First-principles data

Q: What does r2SCAN+rVV10 give for ThTe$_{2}$O$_{6}$ (space group P2$_{1}$/c, #14)?
A: The bulk modulus is 54 GPa.

Task: estimate the r²SCAN result for a (112)-oriented surface of Ir$_{2}$OsNi$_{2}$ (space group C2/m, #12) (no spin).
Answer: work function 5.43 eV

Task: estimate the r²SCAN result for ordered Ta$_{0.75}$Nb$_{0.25}$C (space group R-3m, #166).
Answer: formation energy -0.68 eV per atom

Q: What does r²SCAN give for Cu3Hg2Ga3Ge4Te16 (space group P-4)?
A: The formation energy is -0.18 eV per atom.